DFT results

| Formula | Space group | Case | Functional | Quadrupole coupling eQVzz/h of ²⁷Al [MHz] | Net spin on the atom (in its Voronoi cell) [electrons] |
|---|---|---|---|---|---|
| wurtzite aluminum nitride | P6₃mc, hexagonal | point defect Sb_N, charge +2, spin 1, about Cs symmetry, nucleus: Al with 4 N at 1.87 to 2.04 Å, 1 Sb at 2.56 Å and 3 Al at 2.57 to 2.58 Å, 2.56 Å from the atom with the most spin | r²SCAN on HSE06 geometries | 10.4 | 0.056 |